L21 AlCo$_{2}$Cr (biaxial ε$_{∥}$ = +2%, (001) plane) was studied in PBEsol+SOC, where its DOS within ~0.2 eV of E$_{F}$ equals 1.041 states/eV per atom, its maximum local spin moment equals 1.553 μB and its maximum on-site orbital magnetic moment (absolute value) equals 0.018 μB.

Zr$_{3}$TaCN$_{3}$ (P4mm, tetragonal) was studied in DFT-r2SCAN, where its DOS within ~0.2 eV of E$_{F}$ equals 0.320 states/eV per atom.

Within DFT-PBEsol, AlPd (Pm$\bar{3}$m, cubic) (lattice fixed to that of PdCu) is found to have a DOS within ~0.2 eV of E$_{F}$ of 0.301 states/eV per atom and a mean Fermi velocity ⟨v$_{F}$⟩ of 10.62 10⁵ m/s.

Al$_{3}$CuPd$_{2}$ (P$\bar{3}$m1, trigonal) was studied in DFT (LDA), where its DOS within ~0.2 eV of E$_{F}$ equals 0.209 states/eV per atom.

SnZr$_{3}$ (Pm$\bar{3}$m, cubic) was studied in DFT-HSE06 (remark: doubtful: the k-mesh, or the interpolation on it, may be too coarse), where its DOS within ~0.2 eV of E$_{F}$ equals 0.905 states/eV per atom and its mean Fermi velocity ⟨v$_{F}$⟩ equals 2.955 10⁵ m/s.

HgNi (Pm-3m) (-2.25% biaxial strain in the (001) plane) was studied in DFT-PBEsol, where its DOS within ~0.2 eV of E$_{F}$ equals 0.605 states/eV per atom, its mean Fermi velocity ⟨v$_{F}$⟩ equals 5.355 10⁵ m/s, its energy difference ΔE with respect to the unstrained lattice equals 1.568 meV/atom and its average in-plane stress (σ$_{xx}$ + σ$_{yy}$)/2 (tensile > 0) equals -0.386 GPa.

Within DFT (LDA), RhRuMgSi (F$\bar{4}$3m, cubic) is found to have a DOS within ~0.2 eV of E$_{F}$ of 0.309 states/eV per atom and a mean Fermi velocity ⟨v$_{F}$⟩ of 7.443 10⁵ m/s.

Pb$_{3}$Mg$_{2}$ (R$\bar{3}$m, rhombohedral) was studied in rMS-RPBEl, where its DOS within ~0.2 eV of E$_{F}$ equals 0.489 states/eV per atom.